Computed values

| Compound | Case | Method | Remark | +1/0 trap level above the valence band edge of amorphous La2O3 [eV] |
|---|---|---|---|---|
| H_i point defect near the interface of a-La2O3 on a-SiO2 | a-La2O3 side, 4.0 Å from interface 1, nearest neighbors 1 La and 1 O (q = +1), 3 La (q = -1) | HISS | one site in one model; a metastable level in HSE06; the H stays a proton, with its electrons on the stack's own atoms; a charge may be bound only by the small cell; the same calculation in HSE06 missed its lab check | 4.65 |